[rev-vdW-DF2] Pt in place of one Al atom 4.7 Å below the Al-terminated θ-CuAl2(001) surface: height of Pt above the clean surface's top atoms = -4.71 Å, displacement of Pt from the lattice site = 0.26 Å, distance from Pt to the nearest Al = 2.50 Å, distance from Pt to the nearest Cu = 2.72 Å, Bader charge of Pt = -1.79 e, largest displacement of a host atom = 0.22 Å